one adsorbed S atom on an Au(100) substrate
functional: r2SCAN+rVV10
shortest adatom–Au bond length at the global-minimum site: 2.50 Å
adatom height at the lowest-energy site, relative to the outermost atom of the clean surface: 1.35 Å
net atomic charge from Bader analysis at the most stable site: -0.37 e
adatom local spin magnetic moment, magnitude, by Hirshfeld analysis at the energetically most favorable site: 0.00 μB